Computed values

Compound & Symmetry & Method & Result \\
\hline
RuIrAs$_{3}$S & P-1, #2 & DFT (r2SCAN) & ρ$_{calc}$ 8.96 g/cm3; energy above the convex hull of competing phases 37 meV atom⁻¹; cohesive energy E$_{c}$ 4.70 eV atom⁻¹ \\
LaBeCl$_{5}$ & C2/c, #15 & r2SCAN+rVV10 & ρ$_{calc}$ 3.06 g/cm3; cohesive energy E$_{c}$ 4.40 eV atom⁻¹ \\
Ag2BrCl3 & R-3m & DFT (r2SCAN) & magnetization M 0.00 Bohr magnetons per atom \\
Hg$_{3}$Te$_{2}$I$_{2}$ & I2$_{1}$3, #199 & HSE06+D3 & magnetization M 0.00 Bohr magnetons per atom \\
KMoCl$_{6}$ & P2$_{1}$/m, #11 & r2SCAN+U+rVV10 & largest local moment 0.74 μB; J$_{s}$ 0.00 T; magnetic energy difference ΔE = E$_{other}$ − E$_{FM}$ (lowest-energy other order) -2 meV per magnetic atom \\
Pt$_{3}$In$_{2}$ & R-3m, #166 & DFT (r2SCAN) & ρ$_{calc}$ 14.31 g/cm3; energy above the convex hull of competing phases 11 meV atom⁻¹; cohesive energy E$_{c}$ 4.94 eV atom⁻¹; D(E$_{F}$) 0.29 per eV per atom \\
AgTe3I & Pma2 & r2SCAN+rVV10 & ρ$_{calc}$ 5.90 g/cm3; energy above the convex hull of competing phases 74 meV atom⁻¹; cohesive energy E$_{c}$ 2.47 eV atom⁻¹ \\
La$_{2}$O(CN$_{2}$)$_{2}$ & C2/c, #15 & DFT (PBE) & ρ$_{calc}$ 4.89 g/cm3; energy above the convex hull of competing phases 23 meV atom⁻¹; cohesive energy E$_{c}$ 6.65 eV atom⁻¹ \\